Calculated properties

Cu (space group Fm-3m), Hf migration by the vacancy mechanism, on Cu's site, paired with a vacancy of Cu
functional: DFT (r2SCAN)
Bader charge on Hf in the most stable configuration: 1.61 e
local magnetic moment on Hf in the most stable configuration: 0.0 μB
ΔV_rel (ground state): 5.8 Å^3
shortest Hf–Cu interatomic distance in the most stable configuration: 2.56 angstrom

dissociation of adsorbed MoO(OH)Br2 into adsorbed MoO2Br2 and H on Mo/N-terminated β-Mo2N(001)
functional: harmonic transition-state theory on rev-vdW-DF2
remark: this method missed its lab check on barriers
log10(kf/s⁻¹) at 200 °C: 4.4
log10(kf/s⁻¹) at 300 °C: 5.8
log10(kf/s⁻¹) at 400 °C: 6.8
log10 of the site-normalized backward rate constant in s⁻¹ at unit coverages, 300 °C: -2.4

wurtzite gallium mononitride (space group P6_3mc), N_{i}–Si_{Ga} complex, charge 0, Cs symmetry, atom: the defect's N, with 1 N, 1 Si and 1 Ga as neighbours
functional: DFT (r2SCAN)
single-atom spring constant k_max along the stiffest direction with all other atoms clamped: 50.1 eV/Å²
self-force constant along the middle principal axis with the rest of the lattice frozen: 31.6 eV/Å²
smallest eigenvalue of the on-site force-constant matrix with all other atoms held fixed: 5.07 eV/Å²

O_B–V_N complex in free-standing monolayer h-BN
functional: r2SCAN+rVV10 + spin-orbit coupling
remark: the same atoms are lower as another defect; such values missed their lab check
(+1/0) charge transition level above the VBM: -0.25 eV
vacuum-aligned ε(+1/0): -6.29 eV
(0/−1) charge transition level above the VBM: 4.31 eV
vacuum-aligned ε(0/-1): -1.73 eV

ZnF2(110), reaction ZnCl* + F* → Zn vacancy + ZnFCl(g) at a top Zn atom (originally bonded to 5 F), 1.65 nm² cell
functional: HSE06-D3(BJ)//r2SCAN+rVV10
remark: not checked against measurements
etch product desorption energy: 3.16 eV

AlF3···HCOOH precursor complex on the gas-phase protolysis pathway to Al(HCOO)F2 + HF, singlet spin state
functional: ωB97M-V//ωB97X-D3(BJ)
remark: not checked against measurements
H_rel (298 K, separated reactants as zero): -160.5 kJ mol⁻¹

Y2Ru3Ge5 (space group Ibam), crystal structure from r2SCAN, cell edges c, a, b in order of increasing length
functional: LAK + Boltzmann transport with a constant relaxation time
remark: the same calculation in r2SCAN missed its lab check on Hall coefficients for a constant mean free path; the mean Hall coefficient's sign depends on the scattering that is assumed; so anisotropic that a polycrystal's value can lie far from the mean
ordinary RH at 295 K (H ∥ a, low-field limit, negative if electron-like): 6.95 ×10⁻¹⁰ m³/C
low-field ordinary Hall constant at 295 K for a field applied along the b direction (positive if hole-like): 10.7 ×10⁻¹⁰ m³/C
low-field ordinary Hall coefficient RH at 295 K for B ∥ c: 8.61 ×10⁻¹⁰ m³/C
low-field ordinary Hall constant at 295 K, averaged over field directions (positive if hole-like): 8.74 ×10⁻¹⁰ m³/C

a-InGaZnO4 cooled at a rate of 270 × 10¹² K/s, O atom (bonded to 2 In, 1 Ga and 1 Zn; 3.39 Å from the defect) at an O vacancy holding two H (charge 0; as two H on metals; the missing O was bonded to 2 In, 1 Ga and 1 Zn; nearest metals Ga at 1.8 Å, In at 2.2 Å, In at 2.3 Å, Zn at 2.3 Å and In at 3.6 Å)
functional: DFT (r2SCAN)
remark: not checked against measurements; a learned potential made the glass; with the core hole its sign may differ
initial-state O 1s core-level shift (CLS) from the mean O binding energy in the defect-free film: 0.07 eV
initial-state oxygen 1s core-electron binding energy minus that of the same atom without the defect: 0.15 eV

monoclinic hafnium dioxide, point defect S_{O}, O site with Hf coordination number 3 and average bond distance 2.08 Å, supercell moment 1 μB for charge +5, 0 μB for charge +4
functional: DD-r2SCAN
remark: it has rearranged away from the named sites; one charge is never the lowest (negative U); the same atoms are lower as another defect; an unsure charge correction; such values missed their lab check
vertical luminescence energy for conduction-band electron capture, initial defect charge +5: 4.41 eV

a-InGaZnO (In:Ga:Zn = 1:2:1), In atom (bonded to 5 O; 3.55 Å from the defect) at an O vacancy holding two H (charge +2; as one H on metal and a hydroxyl; the missing O was bonded to 1 In, 2 Ga and 1 Zn; nearest metals Ga at 1.7 Å, Ga at 2.2 Å, In at 2.4 Å, Zn at 2.5 Å and Zn at 3.6 Å)
functional: HSE06 on r2SCAN geometries
remark: such values missed their lab check, which had only other elements; a learned potential made the glass
C_Q (e²qQ/h) of ¹¹⁵In: 245 MHz

Si-N bond-breaking step for H-rich SiN_x:H or polysilazane (cluster model SiH2(NH2)-NHSiH3) reacting with the HF/H3O⁺ pair in water, extra explicit H2O: 3, etchant: 1 mol/L, preassociated, mechanism: associative
functional: ωB97M-V/SMD//B3LYP-D4
remark: this method missed its lab check; no saddle was found, so a constrained structure stands in for it
electronic energy of transition state 1 (silicon–oxygen bond formation) referenced to the infinitely separated reactants: -67.6 kJ mol⁻¹
electronic energy ΔE of transition state 5 (Si–N scission) with respect to the free reactants: -141.8 kJ mol⁻¹

Pca2₁ Hf0.5Zr0.5O2 with 6.25% Ge on the cation sites, film orientation (001), +2% biaxial strain, Hf15Zr15Ge2O64 simulation cell, one quasi-random structure
functional: r2SCAN+rVV10
effective coordination number of germanium: 5.3
average bond length lav of Ge: 1.908 angstrom
effective coordination number of hafnium: 6.2
average bond length lav of Hf: 2.120 angstrom
effective coordination number of zirconium: 6.4
average bond length lav of Zr: 2.144 angstrom